Computed values

compound  system  functional  remark  result
Cl-terminated Si(110)  reaction H2(g) + Cl* → H* + HCl(g) (exchange with a surface group; the two bonds swap partners) at a surface Si atom, 1.25 nm² cell  transition-state theory on r2SCAN+rVV10  not checked against measurements; a higher saddle may lie on the way; includes the strain of a crowded layer  decadic logarithm of the rate per available site in 1/s, from the gas phase over the barrier, at 1 Torr and 400 °C -10.0; decadic logarithm of the rate per available site in 1/s, from the gas phase over the barrier, at 1 Torr and 600 °C -6.7; decadic logarithm of the rate per available site in 1/s, from the gas phase over the barrier, at 1 Torr and 800 °C -4.7; decadic logarithm of the rate per available site in 1/s, from the gas phase over the barrier, at 1 Torr and 1000 °C -3.3
Si0.5Ge0.5(100)-(2×1), with one Cl on each dimer atom  etch step Cl2(g) → Cl (near the surface, with no covalent bond to it) + Cl (on a further Si), with none of the surface's bonds parted (the first reaction of Cl2 near the Si-Si back bond of (*Si)SiCl3; once the site has reacted with 2 Cl2), 1.22 nm² cell  transition-state theory on HSE06-D3(BJ)//r2SCAN+rVV10  r2SCAN+rVV10 missed its lab check on barriers; a higher saddle may lie on the way; a lower path may exist; another bond may react more easily; includes the strain of a crowded layer; one random arrangement of the alloy  log10 of the rate in s⁻¹ at which a free site reacts over the barrier with the gas at 1 Torr, 25 °C -17.6; log10 of the rate in s⁻¹ at which a free site reacts over the barrier with the gas at 1 Torr, 250 °C -9.1; log10 of the rate in s⁻¹ at which a free site reacts over the barrier with the gas at 1 Torr, 600 °C -4.4; log10 of the surface reaction rate constant in s⁻¹ at 25 °C, from the adsorbed state -11.6; log10 of the surface reaction rate constant in s⁻¹ at 250 °C, from the adsorbed state -1.7
β-Si3N4(0001) surface with 6.0 NH2/nm² and 6.0 NH/nm²  reaction N-Ta(NtBu)(NEt2)2* + NH3 → N-Ta(NtBu)(NH2)(NEt2)* + HNEt2 (co-reactant's ligand exchange; following N-H* + Ta(NtBu)(NEt2)3 → N-Ta(NtBu)(NEt2)2* + HNEt2; the grafted Ta is bonded to one NH of the surface), 1.50 nm² cell  transition-state theory on r2SCAN+rVV10  this method missed its lab check on barriers  decadic logarithm of the rate per available site in 1/s, from the gas phase over the barrier, at 1 Torr and 100 °C -3.5; decadic logarithm of the rate per available site in 1/s, from the gas phase over the barrier, at 1 Torr and 200 °C -2.3; decadic logarithm of the rate per available site in 1/s, from the gas phase over the barrier, at 1 Torr and 300 °C -1.5; decadic logarithm of the rate per available site in 1/s, from the gas phase over the barrier, at 1 Torr and 400 °C -0.9; log10 of the surface reaction rate constant in s⁻¹, starting from the adsorbed state, at 100 °C 1.1; log10 of the surface reaction rate constant in s⁻¹, starting from the adsorbed state, at 200 °C 3.7
silanol-terminated SiO2(101) in the α-cristobalite structure, αOH = 4.9 OH/nm² (single silanols only)  reaction O-H* + VOCl3 → O-VOCl2* + HCl (first ligand exchange), 1.63 nm² cell  transition-state theory on HSE06-D3(BJ)//r2SCAN+rVV10  r2SCAN+rVV10 missed its lab check on barriers  decadic logarithm of the rate per available site in 1/s, from the gas phase over the barrier, at 1 Torr and 100 °C 0.2; decadic logarithm of the rate per available site in 1/s, from the gas phase over the barrier, at 1 Torr and 200 °C 0.2; decadic logarithm of the rate per available site in 1/s, from the gas phase over the barrier, at 1 Torr and 300 °C 0.2; decadic logarithm of the rate per available site in 1/s, from the gas phase over the barrier, at 1 Torr and 400 °C 0.2; log10 of the surface reaction rate constant in s⁻¹, starting from the adsorbed state, at 100 °C 5.8; log10 of the surface reaction rate constant in s⁻¹, starting from the adsorbed state, at 200 °C 7.1
Ge(100)-2×1 with the dangling bond of every dimer atom saturated by one H  etch step (*Ge)GeF3 + H2O(g) → *GeH + GeF3(OH)(g) (H2O breaking the last Ge-Ge back bond; once the site has reacted with 2 HF), 1.28 nm² cell  transition-state theory on RPBE//r2SCAN+rVV10  r2SCAN+rVV10 missed its lab check on barriers  log base 10 of the number of barrier crossings per second per open site from the gas at 25 °C and 1 Torr -36.4; log base 10 of the number of barrier crossings per second per open site from the gas at 250 °C and 1 Torr -19.9; log base 10 of the number of barrier crossings per second per open site from the gas at 600 °C and 1 Torr -10.9
clean GaAs(001)-(2×4)β2  reaction Zn(CH3)2(g) → ZnCH3* + CH3* (dissociative adsorption) at the two atoms of one dimer (bare As and bare As), the dimer is a top one, 2.55 nm² cell  transition-state theory on r2SCAN+rVV10  this method missed its lab check on barriers; a lower path may exist  decadic logarithm of the rate per available site in 1/s, from the gas phase over the barrier, at 1 Torr and 400 °C -7.1; decadic logarithm of the rate per available site in 1/s, from the gas phase over the barrier, at 1 Torr and 550 °C -5.3; decadic logarithm of the rate per available site in 1/s, from the gas phase over the barrier, at 1 Torr and 700 °C -4.1; log10 of the surface reaction rate constant in s⁻¹, starting from the adsorbed state, at 400 °C -0.1; log10 of the surface reaction rate constant in s⁻¹, starting from the adsorbed state, at 550 °C 2.2; log10 of the surface reaction rate constant in s⁻¹, starting from the adsorbed state, at 700 °C 3.8
bare Au(111)  etch step HBr(g) → Br (on 3 Au) + H (on 1 Au) (HBr breaking its H-Br bond), 1.16 nm² cell  transition-state theory on RPBE//r2SCAN+rVV10  not checked against measurements  log10 of the rate in s⁻¹ at which a free site reacts over the barrier with the gas at 1 Torr, 25 °C -7.8; log10 of the rate in s⁻¹ at which a free site reacts over the barrier with the gas at 1 Torr, 250 °C -3.2; log10 of the rate in s⁻¹ at which a free site reacts over the barrier with the gas at 1 Torr, 600 °C -0.6
clean rutile-type SnO2(110)  etch step CH3Cl(g) → CH3 (on 1 O) + Cl (on 1 Sn) (CH3Cl breaking its C-Cl bond), 1.29 nm² cell  transition-state theory on r2SCAN+rVV10  not checked against measurements; sensitive to the slab's thickness  log base 10 of the number of barrier crossings per second per open site from the gas at 250 °C and 1 Torr -0.2; log base 10 of the number of barrier crossings per second per open site from the gas at 600 °C and 1 Torr 0.6; log10 k (k in s⁻¹, reaction from the adsorbed state, 25 °C) -6.8; log10 k (k in s⁻¹, reaction from the adsorbed state, 250 °C) 1.2; log10 k (k in s⁻¹, reaction from the adsorbed state, 600 °C) 5.4